Simulation summary

According to transition-state theory on HSE06-D3(BJ)//r²SCAN+rVV10 with a CCSD(T) cluster correction, the etch step (*Si)GeH2Cl + HCl(g) → *SiH + GeH2Cl2(g) (HCl breaking the last Ge-Si back bond) on Si(111), with one H on each top Si atom (1.15 nm² cell) (remark: r2SCAN+rVV10 missed its lab check on barriers) has a log10 of the reaction rate per free site in s⁻¹ from the gas phase at 1 Torr and 25 °C of -28.8, a log10 of the reaction rate per free site in s⁻¹ from the gas phase at 1 Torr and 250 °C of -15.4, a log10 of the reaction rate per free site in s⁻¹ from the gas phase at 1 Torr and 600 °C of -8.1, a log10 of the forward rate constant (s⁻¹) at 25 °C, starting from the adsorbed reactant of -23.0 and a log10 of the forward rate constant (s⁻¹) at 250 °C, starting from the adsorbed reactant of -8.1.

At the transition-state theory on HSE06-D3(BJ)//r²SCAN+rVV10 with a CCSD(T) cluster correction level, the reaction O-H* + Si2Cl6 → O-SiCl3* + SiHCl3 (first ligand exchange; SiCl3 = trichlorosilyl) on α-cristobalite SiO2(101) with 4.9 single silanols per nm² (1.63 nm² cell) (remark: r2SCAN+rVV10 missed its lab check on barriers; a higher saddle may lie on the way) shows a log10 of the reaction rate per free site (s⁻¹) from the gas phase at 1 Torr and 100 °C of -13.5, a log10 of the reaction rate per free site (s⁻¹) from the gas phase at 1 Torr and 200 °C of -10.8, a log10 of the reaction rate per free site (s⁻¹) from the gas phase at 1 Torr and 300 °C of -9.0, a log10 of the reaction rate per free site (s⁻¹) from the gas phase at 1 Torr and 400 °C of -7.7, a log_10 k(100 °C) for barrier crossing by the adsorbed reactant (k in s⁻¹) of -9.1 and a log_10 k(200 °C) for barrier crossing by the adsorbed reactant (k in s⁻¹) of -4.6.